Calculated properties

r2SCAN+U fit to orders, mean field gives NiMnAc₂O₆ (nickel manganese actinium oxide) in R-3 (transition: Curie) a mean-field T_C from exchange constants fitted to the energies of magnetic configurations of 497 K.
r2SCAN+rVV10 fit to orders, mean field predicts that InCrSe₃ (indium chromium selenide) in R3m has a mean-field T_C from exchange constants fitted to the energies of magnetic configurations of 419 K.
r2SCAN+U fit to orders, mean field gives MnOF in P41212 (transition: Curie) a mean-field T_C from exchange constants fitted to the energies of magnetic configurations of 182 K.
r2SCAN fit to orders gives CoCr₅S₈ (cobalt chromium sulfide) in I-4m2 (transition: Curie) a mean-field T_C from exchange constants fitted to the energies of magnetic configurations of 483 K, a magnon bandwidth W from a fit to the energies of magnetic configurations of 123 meV and a spin wave stiffness coefficient from exchange constants fitted to spin configurations of 259 meV Å².
r2SCAN+U fit to orders gives CoMnFe₂O₆ (cobalt manganese iron oxide) in R3 (transition: Curie) a mean-field T_C from exchange constants fitted to the energies of magnetic configurations of 703 K, a Curie-Weiss temperature from energy mapping of -631 K and a magnon bandwidth W from a fit to the energies of magnetic configurations of 95 meV.
r2SCAN+U fit to orders, mean field gives CsFeO2 in Cc (transition: Curie) a mean-field T_C from exchange constants fitted to the energies of magnetic configurations of 1385 K.
r2SCAN+U fit to orders predicts that Mn₂Cr₅O₁₂ (manganese chromium oxide) in Cc (transition: Curie) has a mean-field T_C from exchange constants fitted to the energies of magnetic configurations of 609 K, a Curie-Weiss temperature from energy mapping of 395 K, a magnon bandwidth W from a fit to the energies of magnetic configurations of 289 meV and a spin wave stiffness coefficient from exchange constants fitted to spin configurations of 74 meV Å².
r2SCAN+U fit to orders, mean field predicts that VOF in P2₁/c has a mean-field T_C from exchange constants fitted to the energies of magnetic configurations of 317 K.
r2SCAN fit to orders, mean field predicts that MnAsO4 in C2/c (transition: Curie) has a mean-field T_C from exchange constants fitted to the energies of magnetic configurations of 33 K.
r2SCAN+U+rVV10 fit to orders, mean field predicts that Rb₂CrBrCl₃ in Aea2 has a mean-field T_C from exchange constants fitted to the energies of magnetic configurations of 335 K.
r2SCAN+U fit to orders, mean field gives MnF2 in P-31m (transition: Curie) a mean-field T_C from exchange constants fitted to the energies of magnetic configurations of 84 K.
r2SCAN+U fit to orders, mean field gives Cs₃CrF₅ (cesium chromium fluoride) in P4/mbm (transition: Curie) a mean-field T_C from exchange constants fitted to the energies of magnetic configurations of 100 K.
r2SCAN+U fit to orders, mean field gives ilmenite CoMnO₃ a mean-field T_C from exchange constants fitted to the energies of magnetic configurations of 277 K.
PBE+U fit to orders, mean field gives Cr₂VWO₈ (chromium vanadium tungsten oxide) in Immm (transition: Curie) a mean-field T_C from exchange constants fitted to the energies of magnetic configurations of 174 K.
PBE+U fit to orders, mean field predicts that NaCrCl3 in Cc (transition: Curie) has a mean-field T_C from exchange constants fitted to the energies of magnetic configurations of 100 K.
r2SCAN+U fit to orders predicts that K₂CoPdF₆ (potassium cobalt palladium fluoride) in P-1 (transition: Curie) has a mean-field T_C from exchange constants fitted to the energies of magnetic configurations of 522 K.